DFT results

Crystal  Symmetry  Functional  Mass density [g cm⁻³]  Energy relative to the most stable decomposition products [meV atom⁻¹]  Cohesion energy [eV per atom]  Density of states at the Fermi energy [per eV per atom]
Li₅Ti₁₀B₂₄  P6/mmm, No. 191  r2SCAN meta-GGA  3.32  14  6.11  0.13